| crystal | space group | system | functional | remark | result |
|---|---|---|---|---|---|
| one adsorbed Ga atom on the bare (110) surface of InAs | - | - | rev-vdW-DF2 | the same calculation in r2SCAN+rVV10 missed its lab check on metal adatoms | E<sub>ads</sub> (vs. isolated atom, negative = bound) -1.948 eV |
| monoclinic HfO2 | P21/c | Pd on Hf's site, charge -3, spin 1/2, about C1 symmetry, nucleus: O with 3 Hf at 2.05 to 2.17 Å and 1 Pd at 2.12 Å, 2.12 Å from the atom with the most spin | PBEsol on HSE06 geometries | - | Fermi contact hyperfine coupling a<sub>iso</sub> of ¹⁷O -31.8 MHz; anisotropic part b of the ¹⁷O hyperfine interaction (A∥ = a<sub>iso</sub> + 2b) -6.75 MHz; C<sub>Q</sub>(¹⁷O) -1.30 MHz; net unpaired spin inside the atomic Voronoi polyhedron 0.044 electrons |
| bare bixbyite Sc2O3(111) | - | reaction Sc* + CH3COOH(g) → Sc(CH3COO)* + H* (on O) at a top Sc atom (originally bonded to 5 O), 1.67 nm² cell | RPBE//r²SCAN+rVV10 | not checked against measurements; a state may be metastable | ligand-uptake reaction energy -1.29 eV |
| zinc-blende GaAs | F-43m | Ga on As's site next to Ga on As's site, charge -1, spin 1/2, about C1 symmetry, nucleus: As with 4 Ga at 2.45 to 2.49 Å, 4.14 Å from the atom with the most spin | r²SCAN on HSE06 geometries | sensitive to the k-mesh | net unpaired spin inside the atomic Voronoi polyhedron 0.041 electrons |
| short-circuited capacitor of tetragonal P4mm PbZr<sub>0.5</sub>Ti<sub>0.5</sub>O<sub>3</sub>(001) with TiN(001) electrodes | - | 16 cation planes thick, ending in (Zr,Ti)O2 below and PbO above, ordered alloy, rock-salt TiN strained to fit the film, abrupt single-domain model, polarized toward the top interface, planes counted from the interface that the polarization points away from | r²SCAN+rVV10 | not checked against measurements; the electrode is strained by up to 5.5% | polar cation–anion offset (out of plane, cation plane no. 13) 0.36 Å; polar cation–anion offset (out of plane, cation plane no. 14) 0.45 Å; polar cation–anion offset (out of plane, cation plane no. 15) 0.38 Å; polar cation–anion offset (out of plane, cation plane no. 16) 0.35 Å |
| ordered Hf<sub>0.5</sub>Zr<sub>0.5</sub>O<sub>2</sub> | Pc | La<sub>Hf</sub>–Y<sub>Zr</sub> pair, atomically ordered alloy, global-minimum geometry for each charge state q | DFT-HSE06 | the pair may not be bound; not checked against measurements | formation enthalpy change ΔH<sub>f</sub> of the defect (q = -2, E<sub>F</sub> = E<sub>VBM</sub>) at -1.5% hydrostatic volumetric strain 457 meV; formation enthalpy change ΔH<sub>f</sub> of the defect (q = -2, E<sub>F</sub> = E<sub>VBM</sub>) at +1.5% hydrostatic volumetric strain -432 meV; formation energy at -2% (001) biaxial strain relative to the unstrained crystal, charge state -2, Fermi level at the valence band maximum 755 meV; formation energy at +2% (001) biaxial strain relative to the unstrained crystal, charge state -2, Fermi level at the valence band maximum -702 meV; change in defect formation energy at -1% strain under uniaxial stress along [100], charge state -2, Fermi level at the VBM 67 meV; change in defect formation energy at +1% strain under uniaxial stress along [100], charge state -2, Fermi level at the VBM -63 meV |
| hexagonal La<sub>2</sub>O<sub>3</sub> | - | Si<sub>La</sub> defect, total magnetic moment 1 μB for q = 0 and 0 μB for q = -1, metastable configuration at q = 0 | DFT-HSE06 | one charge is never the lowest (negative U) | mass-weighted atomic displacement between the relaxed 0 and -1 charge states 3.06 amu^½ Å; maximum ionic displacement between the 0 and -1 charge states 0.30 Å |
| In adatom on single-layer 1T-PtSe<sub>2</sub> | - | - | r²SCAN+rVV10 | this method missed its lab check on metal adatoms; may depend on the cell and k-mesh | E<sub>ads</sub> (vs. isolated atom, negative = bound) -1.818 eV |
| beta-Ga<sub>2</sub>O<sub>3</sub> | C2/m | Mo<sub>Ga</sub> defect, charge +2, spin 1/2, on the Ga site with 6 O at a mean 2.00 Å, about Cs symmetry, nucleus: O with 1 Mo at 1.91 Å and 2 Ga at 1.93 Å, 1.91 Å from the atom with the most spin | r²SCAN on HSE06 geometries | in a test radical the isotropic part was over 25% off the all-electron value | Fermi contact hyperfine coupling a<sub>iso</sub> of ¹⁷O 3.48 MHz; anisotropic part b of the ¹⁷O hyperfine interaction (A∥ = a<sub>iso</sub> + 2b) 2.04 MHz |
| Cu on Si's site with added H near the interface of SiO2 on Si(001) | - | 3.6 Å into the Si from interface 1 | DFT-r2SCAN | one site in one model; one charge is only metastable; not checked against measurements | trap energy E<sub>T</sub> − E<sub>V</sub> for the -1/-2 transition, referenced to the Si valence band 0.91 eV |
| amorphous In-Zn oxide (In:Zn = 1:5) | - | In atom (bonded to 5 O; 3.67 Å from the defect) at an O vacancy (charge 0; the missing O was bonded to 2 In and 2 Zn; nearest metals In at 1.2 Å, Zn at 2.0 Å, In at 2.5 Å, Zn at 2.7 Å and Zn at 3.6 Å) | DFT-r2SCAN | not checked against measurements; a learned potential made the glass; with the core hole its sign may differ | In 1s XPS binding energy shift (initial-state approximation) referenced to the mean of all In sites in the defect-free film 0.34 eV; initial-state In 1s core-level shift (CLS) from the same atom's binding energy in the pristine structure 0.08 eV |
| orthorhombic Hf0.5Zr0.5O2 between TiN(111) electrodes with 5.6 more O per nm² | - | O atom (bonded to 3 Ti at 2.20 to 2.27 Å and 2 Zr at 2.30 to 2.37 Å; 3.0 Å from the defect's centre; 1.4 Å outside the electrode's outer plane that the polarization points away from) at N on O's site (1.3 Å outside the electrode's outer plane that the polarization points away from) in a stack | r²SCAN ΔSCF | atoms' shifts narrowly missed their lab check; one small model of the interface; the oxide has a head-to-head domain wall | ΔBE (O 1s, same atom, with defect minus without) -0.09 eV |